Simulation summary

the reaction CHCHCHC* → CHCHCH* + C* on Si-terminated tetragonal MoSi2(112) was studied in optB88-vdW//rev-vdW-DF2 (remark: the same calculation in rev-vdW-DF2 missed its lab check), where its barrier height from the adsorbed reactant to the transition state equals 1.92 eV.

Within r²SCAN+rVV10//rev-vdW-DF2, CO2(ads) on Rh(111) (remark: the same calculation in rev-vdW-DF2 missed its lab check on binding energies; the slab's lower magnetic state isn't used) is found to have a harmonic Gibbs free energy of adsorption at 10 Pa and 200 °C of 0.67 eV, a harmonic Gibbs free energy of adsorption at 10 Pa and 300 °C of 0.86 eV and a harmonic Gibbs free energy of adsorption at 10 Pa and 400 °C of 1.04 eV.

monoclinic Hf0.5Zr0.5O2 of space group P21/c doped with Al (6.25% of cation sites) and Sc (6.25% of cation sites), compensated by vacancies on 3.12% of O sites (zero external stress, random alloy modelled by one Hf14Zr14Al2Sc2O62 SQS) was studied in DFT (PBEsol) (remark: not checked against measurements), where its shortest edge length of the pseudo-cubic unit cell equals 5.086 angstrom, its intermediate axis length of the pseudocubic unit cell equals 5.158 angstrom and its max(apc, bpc, cpc) equals 5.261 angstrom.

Within DFT (PBEsol), Sc-substituted AlN in the layered hexagonal phase, kept flat, with Sc at 27.1% cation-site occupancy (εxx = εyy = 0% referred to the wurtzite phase's (0001) plane, one SQS realization, Al35Sc13N48) (remark: the same calculation in HSE06 missed its lab check) is found to have a theoretical bandgap (counting any defect levels) of 1.6 eV.

Within r2SCAN meta-GGA, F_O in amorphous In-Ga oxide (In:Ga = 1:5) (O site, originally CN = 3 with r(O–Ga) = 1.85, 1.86 Å and r(O–In) = 2.18 Å) (remark: a learned potential made the glass; not checked against measurements; one site in one model) is found to have a ΔE for filling V_O with ½F2 (q = 0 → +1, EF = E_CBM, negative if favorable) of -4.34 eV and a ΔE for filling V_O with ½F2 (q = +2 → +1, EF = E_CBM, negative if favorable) of -5.56 eV.

Within harmonic transition-state theory on RPBE//rev-vdW-DF2, SiBrI3(ads) → SiBrI2(ads) + I(ads) on Si-terminated tetragonal WSi2(112) (remark: an adsorbate has partly split) is found to have a log10 of the forward rate constant in s⁻¹ at 200 °C of 11.6, a log10 of the forward rate constant in s⁻¹ at 300 °C of 11.6 and a log10 of the forward rate constant in s⁻¹ at 400 °C of 11.7.

Within r²SCAN+rVV10//rev-vdW-DF2, cyclo[CH2CH2CH2CHCH](ads) on Cu(111) (remark: the same calculation in rev-vdW-DF2 missed its lab check on binding energies) is found to have a harmonic Gibbs free energy of adsorption at 10 Pa and 200 °C of 0.39 eV, a harmonic Gibbs free energy of adsorption at 10 Pa and 300 °C of 0.64 eV and a harmonic Gibbs free energy of adsorption at 10 Pa and 400 °C of 0.88 eV.

Within CCSD(T)//ωB97X-D3(BJ), the gas-phase ion-pair formation e⁻ + V(O)H3 → V(O)H2⁺ (rearranged) + H⁻ + e⁻ (remark: not checked against measurements; some of this molecule's thresholds have a large triples correction) is found to have a thermodynamic threshold energy at 0 K of 9.00 eV.

PH adsorbed on the Mo/N-terminated (001) surface of β-Mo2N was studied in rev-vdW-DF2 (remark: the program warned about an electronic state), where its d(P_ads–Mo_surf), shortest equals 2.52 angstrom and its d_P–H of the adsorbed species equals 1.43 angstrom.

The point defect Br_O in monoclinic hafnium oxide (at the O site with 3 Hf neighbors (average distance 2.08 Å), spin moment 1 μB in the +2 charge state and 0 μB in the +1 charge state) was studied in DD-r²SCAN (remark: it has rearranged away from the named sites; one charge is never the lowest (negative U); such values missed their lab check), where its luminescence band width at 0 K for capture of an electron by the defect with charge +2 equals 0.54 eV.

Within HSE06 on r²SCAN+rVV10 geometries, P42/nmc tetragonal HfO2, In on 18.8% of cation sites, compensating O vacancies on 4.69% of O sites (zero external stress, random alloy modelled by one Hf26In6O61 SQS) (remark: the same calculation in r2SCAN+rVV10 missed its lab check; the tetragonal cell is distorted, and is tetragonal only on average) is found to have a relative energy with respect to the ferroelectric Pca2_1 phase of -18.9 meV per formula unit.

Within HSE06 hybrid DFT, intralayer W interstitial in free-standing monolayer 2H-WTe2 (remark: not checked against measurements) is found to have a binding energy of the free neutral atom to the sheet (positive if bound) of 5.32 eV.